Computed values

low-density amorphous structure of InGaZnO₄ at 5.24 grams per cubic centimetre, In atom (bonded to 6 O; 3.08 Å from the defect) at interstitial H (charge -1; as a hydroxyl; nearest metals Ga at 2.4 Å, Zn at 2.5 Å, Zn at 2.5 Å, In at 2.6 Å and In at 3.1 Å) by r²SCAN (remark: such values missed their lab check, which had only other elements; a learned potential made the glass; metals trap two of the electrons, and in HSE06 such forms are almost never as stable as charge +1; includes a lasting rearrangement of the glass) -> quadrupole coupling constant C_Q of ¹¹⁵In -184 MHz, EFG tensor asymmetry 0.82